Computed values

| formula | symmetry | system | functional | result |
|---|---|---|---|---|
| HfTiSi2 | P21/m | - | PBEsol | volume 15.7 Å^3/atom |
| C5Ta4Zr | C2/m | - | PBE | electronic density of states near the Fermi level (within about 0.4 eV) 0.294 states/eV per atom |
| η-AuSn4 | Ccce | (001) surface, 6.4 Å film | MACE-MPA-0 (machine-learned potential) | surface energy per unit area 0.37 J m⁻² |
| PdPtW | Imm2 | neutral palladium on the tungsten site (Pd_W), under -1.2% of biaxial strain in the (001) plane (on the ordered crystal's own axes), 27-atom cell, from the pure elements | PBEsol | energy of formation 0.68 eV |